With DFT-HSE06, we obtain for barium at the aluminum position in ordered Ga0.75Al0.25P (P-43m, #215) (alloy with an ordered atomic arrangement) (remark: not checked against measurements) a zero-phonon line energy E_ZPL for capture of an electron by the defect with charge 0 of 1.41 eV, an E_rel (e⁻ capture at q = 0) of 0.31 eV, a mean energy of the phonons coupled to electron capture by a center of charge 0 of 20 meV, a lower bound on the Huang–Rhys factor S for electron capture in charge state 0 of 15.1, a classical electron capture barrier for charge state 0 of 0.99 eV and a photoluminescence peak energy for radiative recombination of a conduction-band electron with the defect in charge state 0 of 1.10 eV.